Calculated properties

InSn (space group C2/m), on the lattice of AgIn by WC (remark: doubtful) => mean Fermi speed 14.62 10⁵ m/s
WSb (space group P63/mmc), on the lattice of CrSb by RPBE (remark: doubtful) => mean Fermi speed 3.164 10⁵ m/s
LiCu2 (space group I4/mmm) by PW91 (remark: doubtful) => mean Fermi speed 8.074 10⁵ m/s
bcc Ag by DFT (PBEsol) => mean Fermi speed 13.74 10⁵ m/s, elastic constant C11 108.0 GPa, elastic constant C12 118.9 GPa, elastic constant C44 67.58 GPa
NiAu3 (space group Pm-3m), on the lattice of Pt3Ni by DFT-LDA => mean Fermi speed 6.493 10⁵ m/s, maximum atom-resolved spin moment 0.000 Bohr magnetons
simple cubic Sb by DFT (PBEsol) => mean Fermi speed 16.09 10⁵ m/s
1T-PtSe2 (space group P-3m1) by optB88-vdW (remark: doubtful) => mean Fermi speed 4.000 10⁵ m/s
AuCu3-type Pd3La by DFT-LDA => mean Fermi speed 7.138 10⁵ m/s
NiFe (space group Pm-3m) by r2SCAN meta-GGA (remark: doubtful) => mean Fermi speed 2.993 10⁵ m/s
L12 FeNi3, +3% biaxial strain in the (001) plane by LAK (remark: doubtful) => mean Fermi speed 3.915 10⁵ m/s
PbAl2Zr (space group Pmm2) by DFT (PBE) (remark: doubtful) => mean Fermi speed 4.711 10⁵ m/s
AuCu3-type In3Sc by DFT (PBE) (remark: doubtful) => mean Fermi speed 5.786 10⁵ m/s